Computed values

* stepped silicon (001)-(2×1) surface, rebonded SB edge structure, all other surface sites capped by Cl, reaction CH3* + H* → CH4(g) (recombinative desorption) at two neighbouring rebonded atoms at a step's foot (Ge-CH3 and Ge-H), 4.73 nm² cell: HSE06-D3(BJ)//r2SCAN+rVV10 with a CCSD(T) cluster correction (remark: r2SCAN+rVV10 missed its lab check on barriers; a state with two lone dangling bonds may have a lower, spin-polarized form) activation energy barrier (Ea) 2.75 eV, energy barrier of the reverse surface reaction, from adsorbed products 1.36 eV
* amorphous HfO2 with 6.7 OH per nm², carrying the product of O-H* + RuO4 → O-RuO3(OH)*, reaction RuO3(OH)* + H2 → RuHO2(OH)2*, 1.19 nm² cell: optB88-vdW//r2SCAN+rVV10 (remark: not checked against measurements; its electronic state is in doubt; one patch of a glass that a learned potential made; other bonds change too) activation energy from the adsorbed state 2.07 eV, apparent activation energy relative to the separated reactants 1.92 eV
* Si(111):H with one H per top Si, etch step (*Si)SiH2(OH) → *Si(OH) + SiH2(g) (SiH2 leaving), 1.15 nm² cell: r2SCAN+rVV10 (remark: this method missed its lab check on barriers; the products lie above the transition state; the saddle covers only part of the step) forward activation energy 1.94 eV
* amorphous SiO2 with 4.1 OH per nm², reaction OH* + PhCOOH → C7H5O2* + H2O (PhCOOH = benzoic acid), 1.45 nm² cell: optB88-vdW//r2SCAN+rVV10 (remark: r2SCAN+rVV10 missed its lab check on barriers; an unconfirmed saddle; one patch of a glass that a learned potential made; the slab has a lower form) activation energy from the adsorbed state 1.20 eV, apparent activation energy relative to the separated reactants -0.43 eV
* otherwise uncovered germanium (001) surface with 2×1 periodicity, reaction I* + H* → HI(g) (recombinative desorption) at facing atoms of two dimer rows (Ge-I and Ge-H), 2.56 nm² cell: RPBE//r2SCAN+rVV10 (remark: r2SCAN+rVV10 missed its lab check on barriers; no saddle was found) activation energy barrier (Ea) 1.24 eV
* bare Ru(0001), reaction AcOH → C2H3O2* + H* (by C-H scission; AcOH = acetic acid), 1.01 nm² cell: optB88-vdW//r2SCAN+rVV10 (remark: r2SCAN+rVV10 missed its lab check on barriers) activation energy from the adsorbed state 0.64 eV, apparent activation energy relative to the separated reactants -0.31 eV
* amorphous Si3N4 with 4.3 NH2 and 4.3 NH per nm², carrying the product of Ru(tmm)(CO)3 → Ru(tmm)(CO)2* + CO, reaction Ru(tmm)(CO)2* + H2 → Ru(tmm)(CO)2(H2) (which leaves the surface), 1.16 nm² cell: HSE06-D3(BJ)//r2SCAN+rVV10 (remark: not checked against measurements; a higher saddle may lie on the way; its edge-sharing tetrahedra may be unusually reactive; one patch of a glass that a learned potential made; the slab has a lower form) activation energy from the adsorbed state 1.06 eV, apparent activation energy relative to the separated reactants 0.95 eV
* amorphous Al2O3 with 7.2 OH per nm², reaction iPrOH → OiPr* + H* (by O-H scission; iPrOH = isopropanol), 1.11 nm² cell: r2SCAN+rVV10 (remark: this method missed its lab check on barriers; one patch of a glass that a learned potential made; the slab has a lower form) activation energy from the adsorbed state 0.58 eV, apparent activation energy relative to the separated reactants -0.66 eV